DFT results

r2SCAN+rVV10 run on isolated Ag adatom at the A step of stepped Cu(111) (square microfacet) (remark: this method missed its lab check on barriers) finished: Ed on the upper terrace (hop mechanism) = 0.050 eV, diffusion barrier for hopping along the lower step edge = 0.211 eV, energy barrier for an adatom at the upper step edge to hop down to the lower terrace = 0.538 eV, ESB for a descending hop (descent transition state relative to terrace transition state) = 0.505 eV, push-out barrier for step descent, from the upper edge = 0.534 eV, Ehrlich–Schwoebel barrier for exchange (step-descent saddle energy minus terrace saddle energy) = 0.501 eV